DFT results

At the PBE+D3(BJ) level, trigonal Al3As6GaIn5Sb3 (P31m) (remark: doubtful: it includes the strain energy of another functional's geometry) shows an enthalpy of mixing ΔH_mix from the P3m1 end members Ga2AlSbAs2 and In2AlSbAs2 of -4.199 meV per atom.